Q: What does HISS give for tetragonal CoIrNi$_4$Cu$_2$ intermetallic (I4/mmm) (remark: doubtful: it relaxed to a cell whose proportions differ from the given one's by over 8%)?
A: The calculated electronic band gap is 0.00 eV.

Task: estimate the DFT (LDA) result for tetragonal B$_4$CO$_4$ (I$\bar{4}$).
Answer: calculated electronic band gap 5.29 eV

Q: What does DFT (LDA) give for trigonal HfSnSSe$_3$ (P3m1) (at 2 gigapascals) (remark: doubtful: the gap is so narrow that the bands may be crossed or inverted)?
A: The calculated electronic band gap is 0.07 eV.

Task: estimate the DFT-r2SCAN result for cubic calcium titanium fluoride (CaTiF$_6$) (Fm$\bar{3}$m).
Answer: calculated electronic band gap 5.39 eV